First-principles data

- ordered Ge0.5Si0.5Se2 in P-42m, orbitals: Ge Se Si: r2SCAN+rVV10 share of Si p at the top of a free layer's filled states 0.00 %, share of Ge s at the bottom of a free layer's empty states 33 %, share of Ge p at the bottom of a free layer's empty states 0.00 %, share of Se s at the bottom of a free layer's empty states 4 %, share of Se p at the bottom of a free layer's empty states 54 %, share of Si s at the bottom of a free layer's empty states 1 %